When Na3Mn2US6 (C2/m) is calculated with HSE06, the theoretical band gap is 2.20 eV.

We ran GW (G0W0@r2SCAN) on Mg2CdO3 (P-3m1) and found that its theoretical band gap is 4.35 eV.

We ran r2SCAN+rVV10 on NaBa<sub>3</sub>SbS<sub>6</sub> (R-3c) and found that its theoretical band gap is 0.99 eV.

When Sr<sub>2</sub>ScAsO<sub>6</sub> (Fm-3m) is calculated with r2SCAN, the theoretical band gap is 4.00 eV.

When PbNiPdO<sub>4</sub> (Imma) is calculated with HSE06, the theoretical band gap is 0.90 eV.

When Ba2AgGaN (P21/m) is calculated with r2SCAN+rVV10, the theoretical band gap is 0.00 eV.

We ran r2SCAN on NaIn(SeO<sub>3</sub>)<sub>2</sub> (Pnma) and found that its theoretical band gap is 4.03 eV.

When ZnCoP<sub>2</sub>O<sub>7</sub> (C2) is calculated with HSE06, the theoretical band gap is 4.96 eV.

We ran r2SCAN+rVV10 on La<sub>6</sub>In<sub>2</sub>ON (Fm-3m) and found that its theoretical band gap is 0.00 eV.

We ran r2SCAN on TiMnRuIr (F-43m) and found that its theoretical band gap is 0.00 eV.

We ran r2SCAN on HfZr<sub>2</sub>Pt<sub>2</sub> (P4/mbm) and found that its theoretical band gap is 0.00 eV.

We ran r2SCAN on HfTa<sub>5</sub>Mn<sub>4</sub> (P4/mmm) and found that its theoretical band gap is 0.00 eV.